Calculated properties

According to DLPNO-CCSD(T)/CBS//B3LYP-D4 plus ωB97M-V/SMD solvation, the reaction SiF3(NHCH3) + H3PO4 → CH3(NH2) + SiF3(OP(O)(OH)2) in water (undissociated molecules at 1 mol/L in pure water, no explicit solvent) (remark: checked against only a few measurements) has a Δ_rG(25 °C) of -17.5 kJ mol⁻¹. According to r2SCAN-D4/SMD//B3LYP-D4, the reaction HOCl + GeH4 → HCl + GeH3(OH) in aqueous solution (undissociated molecules at 1 mol/L in pure water, no explicit solvent) (remark: checked against only a few measurements) has a Δ_rG(25 °C) of -269.4 kJ mol⁻¹. At the LC-ωPBE-D3(BJ)/SMD//B3LYP-D4 level, the reaction NH2OH + Si(OH)(GeH3)3 → Si(OH)(GeH3)2(ONH2) + GeH4 in aqueous solution (undissociated molecules at 1 mol/L in pure water, no explicit solvent) (remark: checked against only a few measurements) shows a Δ_rG(25 °C) of -66.6 kJ mol⁻¹. At the LC-ωPBE-D3(BJ)/SMD//B3LYP-D4 level, the reaction H2O2 + Hf(OH)3(OHfF3) → HfF3(OOH) + Hf(OH)4 in aqueous solution (undissociated molecules at 1 mol/L in pure water, no explicit solvent) (remark: checked against only a few measurements) shows a Δ_rG(25 °C) of 15.8 kJ mol⁻¹.